DFT results

We ran HSE06 on r²SCAN geometries on an O atom (bonded to 2 In and 1 Zn; 3.09 Å from the defect) at an O vacancy (charge +2; the missing O was bonded to 3 In and 1 Zn; nearest metals In at 2.2 Å, In at 2.4 Å, In at 2.8 Å, In at 3.3 Å and Zn at 3.5 Å) in amorphous InGaZnO₄ with a low mass density of 5.53 g cm⁻³ (remark: such values missed their lab check; a learned potential made the glass; includes a lasting rearrangement of the glass) and found that its ¹⁷O QCC (C_Q) is 5.70 MHz.